Computed values

HSE gives orthorhombic barium samarium telluride (BaSm2Te4) [Pnma, No. 62] (remark: 4f levels left out) a computed band gap of 1.34 eV.
r²SCAN predicts that monoclinic sodium samarium dysprosium sulfide (Na3SmDy2S6) [C2/m, No. 12] has a distance to the next valence band of 0.00 eV.